Computed values

crystal  space group  system  method  result
LiCu2TaSeS3  Imm2, #44  -  HSE  total-energy difference E − E(ordered Cm) 1.497 meV per atom
Sc8Ge4TeSe3  R-3m, #166  lattice fixed to that of Sc8Si4TeSe3  r²SCAN  calculated VBM–CBM gap 0.00 eV